Computed values

PBEsol on HSE06 geometries gives Ge on C's site next to Mg on C's site in C (Fd-3m) (charge -1, spin 1/2, about Cs symmetry, nucleus: C with 3 C at 1.45 to 1.53 Å and 1 Mg at 1.84 Å, 2.25 Å from the atom with the most spin) an isotropic ¹³C hyperfine coupling constant of 98.3 MHz, a b(¹³C) (where A∥ = a + 2b) of 34.9 MHz and a ∫(ρ↑ − ρ↓) dV over the atom's Voronoi cell of 0.283 electrons.

DD-PBE0 on HSE06 geometries predicts that a Mg dopant on a Si site neighboring an O dopant on a C site (Mg(Si)–O(C)) in 4H-CSi (P6_3mc, #186) (4H polytype, charge +1, spin 1/2, on the hexagonal site of C and the quasi-cubic site of Si, about C1 symmetry, nucleus: C with 4 Si at 1.88 to 1.90 Å, 2.89 Å from the atom with the most spin, the lower in isotropic coupling's size of 2 such) has an isotropic ¹³C hyperfine coupling constant of 11.6 MHz, a b(¹³C) (where A∥ = a + 2b) of 6.57 MHz and a ∫(ρ↑ − ρ↓) dV over the atom's Voronoi cell of 0.059 electrons.